MgO in Fm-3m, Ti on Mg's site next to interstitial H, charge -1, spin 1, about C3v symmetry
functional: r2SCAN on HSE06 geometries
net spin on all the H atoms: 0.05 electrons
net spin on all the Mg atoms: 0.08 electrons
net spin on all the O atoms: 0.25 electrons
net spin on all the Ti atoms: 1.62 electrons

monoclinic HfO₂, tungsten dopant on a hafnium site neighboring a hydrogen interstitial defect (W_Hf–Hᵢ), q = +1, S = 1, approximate C1 symmetry
functional: HSE06
net spin on all the H atoms: 0.02 electrons
net spin on all the Hf atoms: 0.05 electrons
net spin on all the O atoms: 0.41 electrons
net spin on all the W atoms: 1.53 electrons

zircon-type HfSiO₄, lanthanum dopant on a hafnium site neighboring a hydrogen interstitial defect (La_Hf–Hᵢ), q = +2, S = 1, approximate C1 symmetry
functional: HSE06
remark: the defect's images may have set the spin's place
net spin on all the H atoms: 0.00 electrons
net spin on all the Hf atoms: -0.04 electrons
net spin on all the La atoms: 0.01 electrons
net spin on all the O atoms: 2.06 electrons
net spin on all the Si atoms: -0.02 electrons